DFT results

InGaSb2 in P3m1, no. 156 / PET-MAD-S 1.6 (machine-learned potential) / elastic constant C44: 20.16 GPa / Poisson's ratio (Hill average): 0.266 / Vickers hardness (empirical estimate): 3.718 GPa / longitudinal speed of sound in a polycrystal: 3.729 km/s / transverse speed of sound in a polycrystal: 2.105 km/s / elastic Debye temperature: 219.6 K
MgGeN2 in P3m1 / MACE-MPA-0 (machine-learned potential) / elastic constant C44: 53.97 GPa / Poisson's ratio (Hill average): 0.277 / longitudinal speed of sound in a polycrystal: 7.271 km/s / transverse speed of sound in a polycrystal: 4.039 km/s / elastic Debye temperature: 577.1 K
PbGeSi14 in P-4m2 / PET-OMat-S (machine-learned potential) / elastic constant C44: 63.25 GPa / Poisson's ratio (Hill average): 0.228 / longitudinal speed of sound in a polycrystal: 6.732 km/s / transverse speed of sound in a polycrystal: 3.996 km/s / elastic Debye temperature: 473.1 K
Rb4GaTaF12 in P-3m1, no. 164 / PET-MAD-S 1.6 (machine-learned potential) / elastic constant C44: 10.57 GPa